Simulation summary

Within DFT-LDA, Mo$_3$Rh$_2$Pt [P$\bar{6}$m2, No. 187] (in the Mo$_3$Rh$_2$Ni lattice) is found to have a density of electronic states g(E) within roughly 0.2 eV on either side of the Fermi level of 0.778 states/eV per atom.
MgRuGa [Pmmm, No. 47] (ε$_{biax}$ = +2.4% in the (100) plane, all other strains zero) was studied in r²SCAN, where its density of electronic states g(E) within roughly 0.2 eV on either side of the Fermi level equals 0.644 states/eV per atom, its mean Fermi speed equals 4.302 10⁵ m/s, its elastic strain energy equals 13.73 meV/atom and its mean in-plane stress (negative in compression) equals 4.590 GPa.